[r2SCAN+U] Li4Ge9O20 (I41/a): modulus of rigidity = 44.3 GPa, Young's modulus of elasticity = 107 GPa
[r2SCAN+rVV10] LiZrRhSn (F-43m): modulus of rigidity = 74 GPa, Young's modulus of elasticity = 189 GPa
[DFT-r2SCAN] HeB12 (R-3m): modulus of rigidity = 219 GPa, Young's modulus of elasticity = 488 GPa
[DFT-r2SCAN] ScSbSe (P4/nmm): modulus of rigidity = 40 GPa, Young's modulus of elasticity = 98 GPa
[r2SCAN+U] tetragonal zircon bismuth vanadate: modulus of rigidity = 38 GPa, Young's modulus of elasticity = 103 GPa
[r2SCAN+rVV10] BaMnSnBi (I4/mmm): modulus of rigidity = 22 GPa, Young's modulus of elasticity = 56 GPa
[DFT-r2SCAN] WCo2 (I4/mmm): modulus of rigidity = 100 GPa, Young's modulus of elasticity = 266 GPa
[DFT-r2SCAN] barium tungstate (BaWO4) (P2_1/c): modulus of rigidity = 33 GPa, Young's modulus of elasticity = 84 GPa
[r2SCAN+rVV10] Cs2NaZrTeI5 (I4): modulus of rigidity = 7 GPa, Young's modulus of elasticity = 18 GPa
[r2SCAN+rVV10] PbAs2Te4 (P2_1/m): modulus of rigidity = 15 GPa, Young's modulus of elasticity = 38 GPa
[r2SCAN+rVV10] nitric acid monohydrate ((H3O)NO3) (R3c): modulus of rigidity = 11 GPa, Young's modulus of elasticity = 27 GPa
[DFT-PBEsol] HfTi2Mo (F-43m): modulus of rigidity = 19 GPa, Young's modulus of elasticity = 55 GPa
[DFT-r2SCAN] MgSnO2F2 (Pca21): modulus of rigidity = 64 GPa, Young's modulus of elasticity = 165 GPa
[DFT-r2SCAN] nickel(II) sulfide (NiS) (P4_2/m): modulus of rigidity = 40 GPa, Young's modulus of elasticity = 109 GPa
[r2SCAN+U] Ba8Fe7GaSi4O28 (P1): modulus of rigidity = 38 GPa, Young's modulus of elasticity = 99 GPa
[DFT-r2SCAN] Ga7N6 (R3m): modulus of rigidity = 93 GPa, Young's modulus of elasticity = 238 GPa
[DFT-r2SCAN] BeGeB2N4 (I-42m): modulus of rigidity = 238 GPa, Young's modulus of elasticity = 560 GPa
[DFT-r2SCAN] Sr4Hf2Ta9Fe10Sb11S4 (I-4m2): modulus of rigidity = 68 GPa, Young's modulus of elasticity = 171 GPa
[DFT-PBEsol] Be3AlTi4N7 (P3m1): modulus of rigidity = 171 GPa, Young's modulus of elasticity = 418 GPa
[r2SCAN+rVV10] CoTa9O24 (P1): modulus of rigidity = 93 GPa, Young's modulus of elasticity = 236 GPa
[r2SCAN+U] orthorhombic cerium(III) vanadium(III) oxide: modulus of rigidity = 86 GPa, Young's modulus of elasticity = 223 GPa
[DFT-r2SCAN] perovskite strontium ferrate(IV): modulus of rigidity = 105 GPa, Young's modulus of elasticity = 256 GPa
[DFT-r2SCAN] YSb3Se6 (P2_1/m): modulus of rigidity = 13 GPa, Young's modulus of elasticity = 33 GPa
[DFT-r2SCAN] TiV2C3 (P21/m): modulus of rigidity = 218 GPa, Young's modulus of elasticity = 528 GPa